| Formula | System | Method | Remark | ΔE$_{stack}$ w.r.t. AbbA BaC [meV per unit cell] | d$_{int}$ (distance between the layers' facing atomic planes) [Å] | Dipole potential step (upper vacuum relative to lower vacuum) [mV] |
|---|---|---|---|---|---|---|
| bilayer of ZrSSe (S-Zr-Se from the bottom) on GaSe with its upper layer shifted 5/12 of the cell's long diagonal from AbbA AcB stacking | stacking written bottom first, anion sites capitalized, strained to a common cell, AbbA BaC stacking sits at 1/3 | r²SCAN+rVV10 | not checked against measurements | 5.52 | 3.256 | -125.5 |